* Ir<sub>2</sub>RuNb (space group P4/mmm): MACE-MPA-0 (machine-learned potential) lowest Γ-point phonon frequency excluding acoustic modes (imaginary reported as negative) 120.7 1/cm
* cubic perovskite UKO<sub>3</sub>: r2SCAN meta-GGA (remark: doubtful) lowest Γ-point phonon frequency excluding acoustic modes (imaginary reported as negative) 120.2 1/cm
* Cr<sub>2</sub>V<sub>3</sub> (space group I4/mmm): SevenNet-l3i5 (machine-learned potential) lowest Γ-point phonon frequency excluding acoustic modes (imaginary reported as negative) 131.6 1/cm
* TiMg<sub>6</sub>O<sub>8</sub> (space group Fm-3m), +1% [001] uniaxial strain: DFT (PBEsol) lowest Γ-point phonon frequency excluding acoustic modes (imaginary reported as negative) 184.5 1/cm
* Pt<sub>3</sub>Co (space group I4/mmm): PET-OMat-S (machine-learned potential) lowest Γ-point phonon frequency excluding acoustic modes (imaginary reported as negative) 95.93 1/cm
* CrTa<sub>7</sub> (space group I4/mmm): MACE-MPA-0 (machine-learned potential) lowest Γ-point phonon frequency excluding acoustic modes (imaginary reported as negative) 79.20 1/cm
* Al<sub>3</sub>In<sub>2</sub>As<sub>3</sub>Sb<sub>2</sub> (space group Imm2): DFT (PBEsol) lowest Γ-point phonon frequency excluding acoustic modes (imaginary reported as negative) 33.31 1/cm
* PdCoTi<sub>6</sub> (space group I4/mmm): HSE06 hybrid DFT lowest Γ-point phonon frequency excluding acoustic modes (imaginary reported as negative) 125.7 1/cm